Computed values

rev-vdW-DF2 predicts that pyridine/Au(111), clean surface (molecular adsorption, coverage 0.86 nm⁻²) (remark: the real surface's reconstruction is left out) has a shortest N_ads–Au_surf bond distance of 2.34 Å.